Calculated properties

## Sn at the bcc Mo Σ3(110) twist grain boundary, one solute atom per 0.84 nm²
GGA-PBEsol results
remark: the same calculation in r2SCAN missed its lab check
segregation energy from a substitutional site in bulk Mo (negative if bound) (most stable site): -0.12 eV